Q: What does rSCAN give for CoCu (P6$_{3}$/mmc, No. 194)?
A: The electronic density of states near the Fermi level (within about 0.2 eV) is 0.536 states/eV per atom, the average v$_{F}$ is 5.029 10⁵ m/s, the DOS spin polarization near E$_{F}$ is -47.96 % and the maximum site-projected spin moment is 1.873 Bohr magnetons.